Calculated properties

| Crystal | Symmetry | Theory | Result |
|---|---|---|---|
| Ba6ZnCo5Si6O24 | P1, triclinic | r2SCAN+U shifted to the HSE06 gap | na(589 nm) 1.75; n (λ = 589 nm, E nearly ⊥ ab) 1.76; n(589 nm) at 9° from the b axis 1.76 |
| Ag3(AsF6)I2 | C2/m | r2SCAN+rVV10 | occupation n_5p per I atom 5.3; DOS-weighted average of E − E_VBM over occupied I 5p states -2.60 eV; occupation n_2p per F atom 5.6; DOS-weighted average of E − E_VBM over occupied F 2p states -5.29 eV |
| La2PdZn5 | Cmcm | r2SCAN | density of electronic states at εF 0.58 per eV per atom |
| Li3YPu2S6 | C2/m, monoclinic | r2SCAN | mean Li Bader volume 4.0 Å^3; mean Y Bader volume 14.3 Å^3; mean Pu Bader volume 20.0 Å^3; mean S Bader volume 31.3 Å^3 |